First-principles data

Formula; Space group; Case; Method; Remark; N(E) within ~0.2 eV of EF [states/eV per atom]
Mo2RuNi; -; slab cut parallel to the (100) plane, t_film ≈ 8 Å, surface ∥ parent {110}_tet, Pt replacing the outermost Ni; BEEF-vdW; -; 0.921
SrAu6Si(10-10) surface; R-3m; film 5.8 angstroms in thickness; DFT-PBEsol; doubtful; 0.343